Computed values

## GeTe$_2$ [P2$_1$/c, No. 14], in the unit cell of SiTe$_2$
LDA results
density of electronic states g(E) within roughly 0.4 eV on either side of the Fermi level: 0.232 states/eV per atom

## TaNiCo$_4$ [F$\bar{4}$3m, No. 216], in the unit cell of TaIrCo$_4$
PBEsol+DMFT results
maximum dynamically screened moment of a d shell in the paramagnetic state: 0.488 Bohr magnetons
largest instantaneous d-shell moment m$_{inst}$: 1.510 Bohr magnetons
quasiparticle mass enhancement: 1.845

## LaNiCoSn2 [P4/nmm]
LDA results
density of electronic states g(E) within roughly 0.2 eV on either side of the Fermi level: 0.740 states/eV per atom
spin polarization around the Fermi energy: 6.77 %
maximum spin magnetic moment on a single atom: 0.618 Bohr magnetons

## CaPb3Ge2O8 [C2], -0.5% uniaxial strain along [010]
HSE06 results
maximum first-shell bond length around calcium: 2.494 angstrom
⟨ε$_⊥$⟩: 0.066 %

## Li$_3$ErBi$_2$ [P$\bar{3}$m1, No. 164]
SevenNet-0 (machine-learned potential) results
remark: without LO-TO splitting
highest Γ-point phonon frequency: 304 cm-1

## YTeS [Cm, No. 8]
PBEsol results
θ$_D$ from the mean sound velocity: 236.1 K

## LuBiO$_4$ [P2$_1$/c, No. 14]
r2SCAN+D3(BJ) results
direction-averaged hole mass m$_h$ (harmonic mean): 3.476 m_0

## YInF$_6$ [R$\bar{3}$, No. 148]
PBEsol results
volume: 18.6 Å^3/atom

## LaTlS$_2$ [R$\bar{3}$m, No. 166]
r²SCAN results
volume: 29.4 Å^3/atom

## TiSnPtTe$_6$ [R3, No. 146]
r²SCAN results
density of electronic states g(E) within roughly 0.2 eV on either side of the Fermi level: 0.556 states/eV per atom

## SrCuSb$_2$ [P4/nmm, No. 129]
HSE06 results
calculated bandgap energy: 0.00 eV

## Pb2Cr3As2O2 [I-4m2], -1% biaxial strain in the (001) plane
HSE06 results
remark: doubtful
total magnetic moment per atom: 0.40 μB per atom

## Y$_6$Ir$_3$CoNi$_2$Zn$_3$ [Imm2, No. 44], uniaxial strain ε = -2.25% along [001]
r²SCAN results
unit-cell parameter a: 8.287 angstrom
lattice parameter b: 12.61 angstrom
unit-cell parameter c: 5.460 angstrom
density: 8.628 g/cm³
mean distance to the closest neighbouring atom: 2.616 angstrom
shortest bond length from Y to its first coordination sphere: 2.816 angstrom

## Sn$_2$Ge$_6$Se$_6$TeS [Imm2, No. 44]
r²SCAN results
enthalpy of formation: -0.18 eV atom⁻¹

## Ti$_3$Ni$_2$Al [P4/mmm, No. 123]
PBEsol results
density of electronic states g(E) within roughly 0.2 eV on either side of the Fermi level: 1.114 states/eV per atom
modulus of rigidity (Hill average): 47.31 GPa
Hill-averaged Young's modulus: 127.9 GPa
elastic stiffness constant C$_{11}$: 180.9 GPa
elastic stiffness constant C$_{12}$: 115.5 GPa
elastic stiffness constant C$_{13}$: 126.9 GPa

## RhAgP$_2$O$_8$ [C2/m, No. 12], (001) plane strained biaxially by +2%
r²SCAN results
maximum first-shell bond length around oxygen: 1.569 angstrom
lattice strain perpendicular to the (001) planes: -1.740 %

## MgAl$_2$O$_4$ [Cmce, No. 64]
LAK results
m$_e$*: 0.38 m_0

## Fe$_5$GaAl$_2$ [P4$_2$/mmc, No. 131]
TM results
remark: doubtful: it includes the strain energy of another functional's geometry
enthalpy of formation: -0.19 eV atom⁻¹

## Na2ScRuO6 [P4/mmm, No. 123], P4/mmm order with 33% unlike pairs
vdW-DF results
remark: doubtful: it includes the strain energy of another functional's geometry
E − E(Fm$\bar{3}$m ordering): 129.5 meV per atom

## PrPtPdIn [P6$_3$mc, No. 186]
PBEsol+SOC results
density of electronic states g(E) within roughly 0.2 eV on either side of the Fermi level: 2.222 states/eV per atom
maximum spin magnetic moment on a single atom: 1.848 Bohr magnetons
maximum absolute m$_{orb}$ over all atomic sites: 1.673 Bohr magnetons

## 1T-PtS$_2$ [P$\bar{3}$m1, No. 164], biaxially strained by +3% in the (10$\bar{1}$0) plane, cell otherwise fixed
DSH results
calculated bandgap energy: 1.24 eV
expt.: unstrained PtS2 (P-3m1): band gap 0.95 eV

## TaGeSb [P4/nmm, No. 129]
r²SCAN results
unit-cell parameter a: 3.743 angstrom
unit-cell parameter c: 8.170 angstrom
density: 10.89 g/cm³
mean distance to the closest neighbouring atom: 2.759 angstrom

## CrB-type ScSi [Cmcm, No. 63]
MS1 results
density of electronic states g(E) within roughly 0.2 eV on either side of the Fermi level: 0.487 states/eV per atom
mean Fermi speed: 4.619 10⁵ m/s

## NiCu2Al3 [P4/mmm]
SevenNet-0 (machine-learned potential) results
remark: doubtful: it relaxed to a cell whose proportions differ from the given one's by over 8%
enthalpy of formation: -0.37 eV atom⁻¹